* CaAl₄O₇ [C2/c]: r2SCAN shifted to the HSE06 gap photon energy at which the direct absorption coefficient reaches 1 μm⁻¹ 6.44 eV, calculated onset–gap separation (E_onset − E_gap) 0.26 eV, photon energy at which the direct absorption coefficient reaches 10 μm⁻¹ 7.44 eV, direct-transition absorption coefficient α(589 nm) 0.00 per μm, limiting efficiency of a 0.5-micrometre-thick solar cell based on the direct absorption spectrum 0.0 %
* MgMnO2 [R-3m]: r2SCAN+U shifted to the HSE06 gap photon energy at which the direct absorption coefficient reaches 1 μm⁻¹ 4.50 eV, calculated onset–gap separation (E_onset − E_gap) 0.90 eV, photon energy at which the direct absorption coefficient reaches 10 μm⁻¹ 5.21 eV, direct-transition absorption coefficient α(589 nm) 0.00 per μm, limiting efficiency of a 0.5-micrometre-thick solar cell based on the direct absorption spectrum 0.0 %
* Y₂(SeO₄)₃ [R3̄c]: r2SCAN shifted to the HSE06 gap photon energy at which the direct absorption coefficient reaches 1 μm⁻¹ 6.78 eV, calculated onset–gap separation (E_onset − E_gap) 0.39 eV, photon energy at which the direct absorption coefficient reaches 10 μm⁻¹ 7.44 eV, direct-transition absorption coefficient α(589 nm) 0.00 per μm, limiting efficiency of a 0.5-micrometre-thick solar cell based on the direct absorption spectrum 0.0 %
* CsBiMo₂O₈ [P3̄]: r2SCAN shifted to the HSE06 gap + spin-orbit coupling photon energy at which the direct absorption coefficient reaches 1 μm⁻¹ 4.22 eV, calculated onset–gap separation (E_onset − E_gap) 0.01 eV, photon energy at which the direct absorption coefficient reaches 10 μm⁻¹ 4.23 eV, direct-transition absorption coefficient α(589 nm) 0.00 per μm, limiting efficiency of a 0.5-micrometre-thick solar cell based on the direct absorption spectrum 0.0 %
* CoCm₂(SO₄)₂(TeO₃)₂ [P1̄]: r2SCAN+U shifted to the HSE06 gap photon energy at which the direct absorption coefficient reaches 1 μm⁻¹ 5.11 eV, calculated onset–gap separation (E_onset − E_gap) 0.44 eV, photon energy at which the direct absorption coefficient reaches 10 μm⁻¹ 5.70 eV, direct-transition absorption coefficient α(589 nm) 0.00 per μm, limiting efficiency of a 0.5-micrometre-thick solar cell based on the direct absorption spectrum 0.0 %
* SrAgZnF₆ [C2/c]: r2SCAN shifted to the HSE06 gap photon energy at which the direct absorption coefficient reaches 1 μm⁻¹ 2.96 eV, calculated onset–gap separation (E_onset − E_gap) 0.04 eV, photon energy at which the direct absorption coefficient reaches 10 μm⁻¹ 3.64 eV, direct-transition absorption coefficient α(589 nm) 0.00 per μm, limiting efficiency of a 0.5-micrometre-thick solar cell based on the direct absorption spectrum 2.6 %
* Dy₄B₄O₁₁F₂ [C2/c]: r2SCAN shifted to the HSE06 gap (remark: 4f levels left out) photon energy at which the direct absorption coefficient reaches 1 μm⁻¹ 7.45 eV, calculated onset–gap separation (E_onset − E_gap) 0.16 eV, photon energy at which the direct absorption coefficient reaches 10 μm⁻¹ 7.93 eV, direct-transition absorption coefficient α(589 nm) 0.00 per μm, limiting efficiency of a 0.5-micrometre-thick solar cell based on the direct absorption spectrum 0.0 %
* Li₂MnSiS₄ [I4̄]: r2SCAN shifted to the HSE06 gap photon energy at which the direct absorption coefficient reaches 1 μm⁻¹ 4.11 eV, calculated onset–gap separation (E_onset − E_gap) 0.26 eV, photon energy at which the direct absorption coefficient reaches 10 μm⁻¹ 4.46 eV, direct-transition absorption coefficient α(589 nm) 0.00 per μm, limiting efficiency of a 0.5-micrometre-thick solar cell based on the direct absorption spectrum 0.0 %
* BaYCrO4 [Pnma]: r2SCAN+U shifted to the HSE06 gap photon energy at which the direct absorption coefficient reaches 1 μm⁻¹ 3.20 eV, calculated onset–gap separation (E_onset − E_gap) 0.08 eV, photon energy at which the direct absorption coefficient reaches 10 μm⁻¹ 4.97 eV, direct-transition absorption coefficient α(589 nm) 0.00 per μm, limiting efficiency of a 0.5-micrometre-thick solar cell based on the direct absorption spectrum 2.3 %
* TeSO₄ [C2/c]: r2SCAN+rVV10 shifted to the HSE06 gap photon energy at which the direct absorption coefficient reaches 1 μm⁻¹ 3.91 eV, calculated onset–gap separation (E_onset − E_gap) 0.22 eV, photon energy at which the direct absorption coefficient reaches 10 μm⁻¹ 4.39 eV, direct-transition absorption coefficient α(589 nm) 0.00 per μm, limiting efficiency of a 0.5-micrometre-thick solar cell based on the direct absorption spectrum 0.1 %
* Cr₄V₂O₉ [P3̄c1]: r2SCAN+U shifted to the HSE06 gap photon energy at which the direct absorption coefficient reaches 1 μm⁻¹ 2.96 eV, calculated onset–gap separation (E_onset − E_gap) 0.06 eV, photon energy at which the direct absorption coefficient reaches 10 μm⁻¹ 3.89 eV, direct-transition absorption coefficient α(589 nm) 0.00 per μm, limiting efficiency of a 0.5-micrometre-thick solar cell based on the direct absorption spectrum 2.6 %
* LiYP₄O₁₂ [C2/c]: r2SCAN shifted to the HSE06 gap photon energy at which the direct absorption coefficient reaches 1 μm⁻¹ 8.49 eV, calculated onset–gap separation (E_onset − E_gap) 0.36 eV, photon energy at which the direct absorption coefficient reaches 10 μm⁻¹ 8.78 eV, direct-transition absorption coefficient α(589 nm) 0.00 per μm, limiting efficiency of a 0.5-micrometre-thick solar cell based on the direct absorption spectrum 0.0 %
* Pr₃Al₄AmO₁₂ [C2]: r2SCAN shifted to the HSE06 gap (remark: 4f levels left out) photon energy at which the direct absorption coefficient reaches 1 μm⁻¹ 3.18 eV, calculated onset–gap separation (E_onset − E_gap) 0.28 eV, photon energy at which the direct absorption coefficient reaches 10 μm⁻¹ 3.22 eV, direct-transition absorption coefficient α(589 nm) 0.00 per μm, limiting efficiency of a 0.5-micrometre-thick solar cell based on the direct absorption spectrum 2.3 %
* RbSc₃F₁₀ [Pmma]: r2SCAN shifted to the HSE06 gap photon energy at which the direct absorption coefficient reaches 1 μm⁻¹ 8.72 eV, calculated onset–gap separation (E_onset − E_gap) 0.49 eV, photon energy at which the direct absorption coefficient reaches 10 μm⁻¹ 9.20 eV, direct-transition absorption coefficient α(589 nm) 0.00 per μm, limiting efficiency of a 0.5-micrometre-thick solar cell based on the direct absorption spectrum 0.0 %
* Rb2ZnSnCl6 [P1]: r2SCAN+rVV10 shifted to the HSE06 gap photon energy at which the direct absorption coefficient reaches 1 μm⁻¹ 4.30 eV, calculated onset–gap separation (E_onset − E_gap) 0.17 eV, photon energy at which the direct absorption coefficient reaches 10 μm⁻¹ 4.49 eV, direct-transition absorption coefficient α(589 nm) 0.00 per μm, limiting efficiency of a 0.5-micrometre-thick solar cell based on the direct absorption spectrum 0.0 %
* SrS2O6 [R3]: r2SCAN+rVV10 shifted to the HSE06 gap photon energy at which the direct absorption coefficient reaches 1 μm⁻¹ 7.24 eV, calculated onset–gap separation (E_onset − E_gap) 0.31 eV, photon energy at which the direct absorption coefficient reaches 10 μm⁻¹ 7.36 eV, direct-transition absorption coefficient α(589 nm) 0.00 per μm, limiting efficiency of a 0.5-micrometre-thick solar cell based on the direct absorption spectrum 0.0 %
* Y3Si5ON9 [Pbcm]: r2SCAN shifted to the HSE06 gap photon energy at which the direct absorption coefficient reaches 1 μm⁻¹ 4.63 eV, calculated onset–gap separation (E_onset − E_gap) 0.81 eV, photon energy at which the direct absorption coefficient reaches 10 μm⁻¹ 5.23 eV, direct-transition absorption coefficient α(589 nm) 0.00 per μm, limiting efficiency of a 0.5-micrometre-thick solar cell based on the direct absorption spectrum 0.0 %
* C₁₄H₁₂S₆ [C2/c]: r2SCAN+rVV10 shifted to the HSE06 gap photon energy at which the direct absorption coefficient reaches 1 μm⁻¹ 3.10 eV, calculated onset–gap separation (E_onset − E_gap) 0.13 eV, photon energy at which the direct absorption coefficient reaches 10 μm⁻¹ 3.46 eV, direct-transition absorption coefficient α(589 nm) 0.00 per μm, limiting efficiency of a 0.5-micrometre-thick solar cell based on the direct absorption spectrum 3.7 %
* Fe₂(HPO₃)₃ [P6₃/m]: r2SCAN+U shifted to the HSE06 gap photon energy at which the direct absorption coefficient reaches 1 μm⁻¹ 4.21 eV, calculated onset–gap separation (E_onset − E_gap) 0.05 eV, photon energy at which the direct absorption coefficient reaches 10 μm⁻¹ 4.26 eV, direct-transition absorption coefficient α(589 nm) 0.00 per μm, limiting efficiency of a 0.5-micrometre-thick solar cell based on the direct absorption spectrum 0.0 %
* EuAl₂S₄ [Cccm]: r2SCAN shifted to the HSE06 gap photon energy at which the direct absorption coefficient reaches 1 μm⁻¹ 3.38 eV, calculated onset–gap separation (E_onset − E_gap) 0.17 eV, photon energy at which the direct absorption coefficient reaches 10 μm⁻¹ 7.13 eV, direct-transition absorption coefficient α(589 nm) 0.00 per μm, limiting efficiency of a 0.5-micrometre-thick solar cell based on the direct absorption spectrum 1.8 %
* SrSn(PO₄)₂ [C2/m]: r2SCAN shifted to the HSE06 gap photon energy at which the direct absorption coefficient reaches 1 μm⁻¹ 6.59 eV, calculated onset–gap separation (E_onset − E_gap) 0.83 eV, photon energy at which the direct absorption coefficient reaches 10 μm⁻¹ 7.07 eV, direct-transition absorption coefficient α(589 nm) 0.00 per μm, limiting efficiency of a 0.5-micrometre-thick solar cell based on the direct absorption spectrum 0.0 %
* K₂CaZr(C₂O₄)₄·8H₂O [I4̄]: r2SCAN+rVV10 shifted to the HSE06 gap photon energy at which the direct absorption coefficient reaches 1 μm⁻¹ 5.44 eV, calculated onset–gap separation (E_onset − E_gap) 0.54 eV, photon energy at which the direct absorption coefficient reaches 10 μm⁻¹ 6.16 eV, direct-transition absorption coefficient α(589 nm) 0.00 per μm, limiting efficiency of a 0.5-micrometre-thick solar cell based on the direct absorption spectrum 0.0 %
* Rb2SmTmS4 [P2/m]: r2SCAN+rVV10 shifted to the HSE06 gap (remark: 4f levels left out) photon energy at which the direct absorption coefficient reaches 1 μm⁻¹ 3.69 eV, calculated onset–gap separation (E_onset − E_gap) 0.54 eV, photon energy at which the direct absorption coefficient reaches 10 μm⁻¹ 3.85 eV, direct-transition absorption coefficient α(589 nm) 0.00 per μm, limiting efficiency of a 0.5-micrometre-thick solar cell based on the direct absorption spectrum 0.8 %
* langasite-type La₃Ga₅ZrO₁₄: r2SCAN shifted to the HSE06 gap photon energy at which the direct absorption coefficient reaches 1 μm⁻¹ 5.70 eV, calculated onset–gap separation (E_onset − E_gap) 0.11 eV, photon energy at which the direct absorption coefficient reaches 10 μm⁻¹ 6.26 eV, direct-transition absorption coefficient α(589 nm) 0.00 per μm, limiting efficiency of a 0.5-micrometre-thick solar cell based on the direct absorption spectrum 0.0 %